Q: What does PBE give for the (11-20) surface of TaNbMo3 [R3m] (9.1 Å film)?
A: The specific surface energy is 2.65 J/m2.

Task: estimate the r2SCAN result for the tetragonal TiSrO₃ (100) surface (5.6 Å film) (remark: doubtful: it includes the strain energy of another functional's geometry).
Answer: specific surface energy 1.03 J/m2

Q: What does PBEsol give for a (100) film of NaAlSi (about 8 Å thick, with Tl for the outermost Al)?
A: The vacuum work function is 3.70 eV.

Q: What does PET-MAD-S 1.6 (machine-learned potential) give for BAlAsSb [P3m1]?
A: The enthalpy of formation is 0.26 eV/atom.

Q: What does PBE+D3 give for a neutral Zn self-interstitial in Zn₃MgTe₄ [I4̄2m] (32-atom cell, from the pure elements) (remark: doubtful: it includes the strain energy of another functional's geometry)?
A: The formation enthalpy is 2.15 eV.

Task: estimate the PBE+D4 result for a 2D sheet of As₄S₃Se₃ [Cm] (2 layers) (remark: doubtful).
Answer: CBM depth below vacuum 4.40 eV

Task: estimate the r2SCAN result for the NbTaP₂ (010) surface [Imm2] (6.7 Å film).
Answer: vacuum work function 4.85 eV

Q: What does PBEsol give for the ZnPtY₂ (110) surface [P4/mmm] (10.1 Å film) (remark: doubtful: it includes the strain energy of another functional's geometry)?
A: The specific surface energy is 1.18 J/m2.

Task: estimate the r2SCAN+D3(BJ)-ATM result for the KO₃Br (112̄0) surface [R3m] (11.8 Å film).
Answer: specific surface energy 0.27 J/m2

Task: estimate the optB88-vdW result for O-site N (site 1 of 8) in Cr₃MoO₈ [Pm] (6.25% N) (remark: doubtful: the cells may differ in a second way, such as a distortion that only some of them made, so their differences needn't come from the stated change).
Answer: D(E) averaged from about 0.4 eV below to about 0.4 eV above EF 0.297 states/eV per atom, electron spin polarization in an energy window around EF 77.81 %, total magnetization of the cell 13.04 μB and maximum site-projected spin moment 2.340 μB

Q: What does optB86b-vdW give for a 2D sheet of PtSn₂S₃Se₃ [Cm] (2 layers) (remark: doubtful)?
A: The VBM depth below vacuum is 5.89 eV.

Q: What does PBE give for a sheet of MoWS4?
A: The unit-cell parameter a is 3.186 angstrom, the mean nearest-neighbour (NN) spacing is 2.414 angstrom, the thickness d from the bottommost to the topmost atom is 3.135 angstrom, the average distance d_avg from W to the 6 nearest atoms is 2.416 angstrom and the average distance d_avg from Mo to the 6 nearest atoms is 2.417 angstrom.